According to ωB97M-V//ωB97X-D3(BJ), the gas-phase ion-pair formation e⁻ + SeOCl2 → SeCl2⁺ + O⁻ + e⁻ (remark: not checked against measurements) has a reaction threshold energy from thermochemistry at 0 K of 11.31 eV. At the B2GP-PLYP-D3(BJ)//ωB97X-D3(BJ) level, the gas-phase dissociative electron attachment e⁻ + PbBr2 → PbBr + Br⁻ (remark: not checked against measurements) shows a reaction threshold energy from thermochemistry at 0 K of -0.31 eV.